Calculated properties

DFT (PBEsol) predicts that CrNi₃Te₄ (space group P-43m, #215) has a lattice constant a of 5.585 Å.

rev-vdW-DF2 gives a sheet of Ga2TeSe (space group P3m1) (1 layer) a formation energy of -0.37 eV per atom.

PET-MAD-S 1.6 (machine-learned potential) gives the (010) PtAg₃ surface (space group C2/m, #12) (thickness t = 5.7 Å) a surface energy of 1.34 J/m².

hybrid DFT (HSE06) predicts that CdHgZn6Te3Se5 (space group Cm) has a calculated band gap of 1.18 eV.